First-principles data

DFT-PBE run on orthorhombic tantalum niobium titanium silicide (TaNbTi6Si8) [Fmmm] finished: mean distance from Ta to its 12 nearest neighbours = 2.800 Å
DFT-PBEsol run on HfTaB4 [Immm] finished: mean distance from Ta to its 12 nearest neighbours = 2.456 Å